DFT results

Calculations on a tungsten-for-tantalum substitution in Pt₃Ta₂Se₈ (Pbam) (in the growth that favours it most) with r2SCAN with HSE06 band edges (remark: further charges may be stable) yield a formation energy in the +1 charge state with the Fermi level at the valence band maximum of -0.05 eV and a formation energy in the -1 charge state with the Fermi level at the valence band maximum of 2.36 eV.
With r2SCAN+rVV10 with HSE06 band edges, we obtain for the barium vacancy in BiMgBa₂Sb (Cmc2₁) (site 4a at 0 0.03 0, in the growth that favours it most) a formation energy in the -1 charge state with the Fermi level at the valence band maximum of 2.79 eV and a formation energy in the -2 charge state with the Fermi level at the valence band maximum of 3.06 eV.